initially clean GaAs(110) after adsorption of 4.4 Br atoms per nm², removal of one surface atom as GaBr(g), A = 1.35 nm² per surface cell
functional: r2SCAN+rVV10
remark: not checked against measurements; a rebuilt layer, which a real surface needn't reach; an upper bound
minimum removal energy over the sites sampled, any ligands coming from the surface: 3.52 eV

initially bare Ir(100), after adsorbing 13.6 F per nm², removal of one surface atom as IrF(g), 1.18 nm² cell
functional: rev-vdW-DF2//r2SCAN+rVV10
remark: not checked against measurements; an upper bound
minimum removal energy over the sites sampled, any ligands coming from the surface: 6.75 eV

ZrN(100), starting from the clean surface, with 4.8 N per nm² each exchanged for 2 O, removal of one surface atom as ZrO2(g), A = 0.84 nm² per surface cell
functional: rev-vdW-DF2//r2SCAN+rVV10
remark: not checked against measurements; a rebuilt layer, which a real surface needn't reach; an upper bound
minimum removal energy over the sites sampled, any ligands coming from the surface: 7.24 eV

initially bare 4H-SiC(11-20), after adsorbing 22.4 F per nm², removal of one surface atom as CF4(g), 1.07 nm² cell
functional: HSE06//r2SCAN+rVV10
remark: not checked against measurements; a rebuilt layer, which a real surface needn't reach; an upper bound
minimum removal energy over the sites sampled, any ligands coming from the surface: 7.79 eV

Ge(100)-(2×1) slab with one H per dimer atom, after 2.3 HCl molecules per nm² are adsorbed, removal of one surface atom as GeH2(g), A = 1.28 nm² per surface cell
functional: RPBE//r2SCAN+rVV10
remark: not checked against measurements; a rebuilt layer, which a real surface needn't reach; an upper bound
minimum removal energy over the sites sampled, any ligands coming from the surface: 1.80 eV

rearranged fluorinated h-La₂O₃(0001) (with F) with 1.7 nm⁻² of O each swapped for 2 F, removal of one surface atom as LaF3(g), A = 1.20 nm² per surface cell
functional: RPBE//r2SCAN+rVV10
remark: not checked against measurements; an upper bound
minimum removal energy over the sites sampled, any ligands coming from the surface: 2.40 eV

F- and NH-bearing amorphous Si₃N₄, restructured, with 3.4 HF/nm² adsorbed, removal of one surface atom as SiF4(g), A = 1.16 nm² per surface cell
functional: HSE06//r2SCAN+rVV10
remark: not checked against measurements; a rebuilt layer, which a real surface needn't reach; an upper bound; one patch of a glass that a learned potential made
minimum removal energy over the sites sampled, any ligands coming from the surface: 3.37 eV

initially clean In₀.₅Ga₀.₅As(110) after adsorption of 4.1 Cl atoms per nm², removal of one surface atom as GaCl3(g), A = 1.46 nm² per surface cell
functional: HSE06//r2SCAN+rVV10
remark: not checked against measurements; a rebuilt layer, which a real surface needn't reach; an upper bound; the alloy is an ordered stand-in
minimum removal energy over the sites sampled, any ligands coming from the surface: 1.83 eV